Simulation summary

compound	space group	case	functional	remark	activation energy for Al-vacancy-mediated diffusion at equilibrium under Ti-rich conditions, referenced to the most stable site [eV]	equilibrium activation energy Q for diffusion via Al vacancies in the Al-rich limit, measured from its lowest-energy site [eV]
TiAl₃	I4/mmm	solute Ge atoms, rich limits from the elemental reference phases or the onset of spontaneous vacancy formation, neglecting secondary compound phases	RPBE on r²SCAN geometries	the same calculation in r2SCAN missed its lab check; this route is in doubt	2.57	3.09